initially bare Si0.5Ge0.5(100), with buckled dimers (p(2×2)), after adsorbing 6.5 F per nm², reaction 1/2 F2(g) → F(surface), 1.23 nm² cell; RPA@PBEsol//r2SCAN+rVV10 (remark: r2SCAN+rVV10 missed its lab check on metals; a rebuilt layer, which a real surface needn't reach; one random arrangement of the alloy); mean energy change of the reaction on going from zero to this coverage -4.29 eV
reaction [ZrCl5(H2O)]⁻ + Cl⁻ ⇌ [ZrCl6]²⁻ + H2O in aqueous solution; ωB97M-V/SMD//B3LYP-D4 with 12 explicit outer waters plus a DLPNO-CCSD(T) correction found without them (remark: the same calculation in ωB97M-V/SMD missed its lab check; the method's mean absolute error on like measurements is 2.3 log units); log stability constant (log₁₀ K) at 25 °C -4.8
NiAs-type niobium monosulfide (space group P63/mmc), r2SCAN structure; r2SCAN with spin–orbit coupling (remark: the lattice has imaginary phonons at 295 K in one or more functionals); Fermi velocity averaged over the Fermi surface 6.41 ×10⁵ m/s
alpha-aluminum oxide, Ru at an interstitial site, net spin 0 μB at charge +2 and 1 μB at charge +1; HISS (remark: such values missed their lab check); E_em for electron capture at q = +2 (vertical, if radiative) 1.53 eV; vertical optical ionization energy, electron to the conduction band, initial charge state +1 5.18 eV; vertical photoluminescence energy for hole capture at charge +1 4.27 eV; vertical excitation energy from the VBM to the defect level, initial charge state +2 7.91 eV
Si (silicon), substitutional Mg dopant, net spin 3 μB at charge +1 and 2 μB at charge 0; HISS (remark: the spin is unsure; this method missed its lab check); ε(1+/0) − E_v 0.35 eV; donor ionization energy (1+/0) 1.07 eV; vs experiment: Si (Fd-3m): defect level below the conduction band 0.256 eV (single crystal, for Mg, donor), defect level below the conduction band 0.25 eV (for Mg, donor)
gaseous V(SH)4⁻, triplet, anion of: tetrakis(sulfanyl)vanadium; ωB97M-V//ωB97X-D3(BJ) (remark: the singlet is spin-contaminated, so the true gap is probably about twice this); E_el(S = 0) − E_el(S = 1) 0.52 eV
AlN (aluminum nitride) (space group P63mc), ordered As-for-N substitution (1 per 8 N sites), wurtzite structure, neutral Al8N7As cell of symmetry P3m1, in shear on (10-10) along [-12-10], other stresses relaxed; DFT (PBEsol); true shear stress at a shear strain of 19.2% 10.8 GPa; true shear stress at a shear strain of 21% 10.9 GPa; true shear stress at a shear strain of 24.5% 11.3 GPa; true shear stress at a shear strain of 26.2% 11.4 GPa; true shear stress at a shear strain of 27.1% 11.3 GPa; true shear stress at a shear strain of 28% -13.1 GPa
a-InGaZnO4 (cooling rate 270 K/ps), O atom (bonded to 2 In, 1 Ga and 1 Zn at 1.94 to 2.36 Å), defect-free, quenched sample 5; LAK on r2SCAN geometries (remark: such values missed their lab check; a learned potential made the glass); ¹⁷O quadrupolar coupling constant C_Q 1.53 MHz
SrTiO3 (perovskite, 8 f.u. cell, 2 La in place of Sr, 2 Ga in place of Ti), one quasi-random cell, stress-free, space group Amm2, pseudocubic axes a ≤ b ≤ c; r2SCAN+rVV10 (remark: not checked against measurements; functionals disagree on whether it's polar; the cell is polar, so this may be a frozen ferroelectric's response; its symmetry isn't settled; omits the quantum motion that keeps real SrTiO3 non-polar; includes local shifts around the defects); formal-charge ionic polarization 2.9 μC/cm²
amorphous SiO2, reaction Si-O + NH3 → Si-NH2 + H-O of one molecule with one Si-O bond, at one 1.61 Å bond picked as typical, with the attacked Si bonded to 4 O, and the leaving O to 2 Si at an angle of 158° to the bond; r2SCAN+rVV10 (remark: barely checked against measurements; a learned potential made the glass; other bonds change too; probably about 0.2 eV too low, to judge by coupled cluster on molecules; includes the molecule's move from another atom, where it may react more easily); activation energy relative to the molecule's lowest-energy state next to the bond 2.34 eV
polar orthorhombic Hf0.5Zr0.5O2 with Ce substituting for 6.25% of the cations, (001) film at -2% biaxial strain, one quasi-random Hf15Zr15Ce2O64 cell; DFT (PBEsol) (remark: not checked against measurements); computed electronic band gap (counting any defect levels) 2.2 eV
GaAs (gallium(III) arsenide), Ti incorporated on the Ga sublattice, charge +1, atom: Ga with 4 As at 2.45 to 2.49 Å, 4.0 Å from the defect; PBEsol ΔSCF on r2SCAN geometries (remark: such values missed their lab check, which had only other elements; one k-point can split like atoms by about 0.3 eV); change in gallium 2p binding energy from its perfect-crystal value 0.23 eV
hydrolytic Si–O scission aided by HF(aq) in the Si(CH3)3-OSiH3 cluster representing a low-k SiCOH dielectric, 3 further explicit waters, etchant at 1 mol/L, direct path with no adduct; ωB97M-V/C-PCM//B3LYP-D4 (remark: this method missed its lab check; the change with temperature is unreliable); log10 k (Eyring, per bond, k in s⁻¹, 80 °C, 1 M etchant) -6.3
clean, flat Si-terminated B20-CoSi(110) surface, cut with its top layer 0.58 Å above the next (Co/Si) layer, primitive surface cell; r2SCAN meta-GGA; Δd_12/d_12 -1.7 %
pristine NiAl (110) facet, surface Al atom (bonded to 6 Ni and 2 Al, and to 2 F of the adsorbate; 0.2 Å above the adsorbate-free surface's top heavy atom) beside reacted XeF2 (split into Xe (with no bond to the surface) and 2 × F (on Al)), coverage 1.08 per nm²; RPBE ΔSCF on r2SCAN+rVV10 geometries (remark: its lab check passed, but had no case like this; other products may be lower); ΔBE(Al 2p3/2) vs. the substrate peak 1.14 eV
gas-phase protolysis Ru(EtCp)(dmpd) + HCl → Ru(dmpd)Cl + EtCpH, EtCpH: 1-ethylcyclopentadiene, dmpd: 2,4-dimethylpentadienyl; r2SCAN-D4//ωB97X-D3(BJ) (remark: the same calculation in ωB97M-V missed its lab check on transition metals' reaction enthalpies); enthalpy change of the reaction at 298 K 133.2 kJ mol⁻¹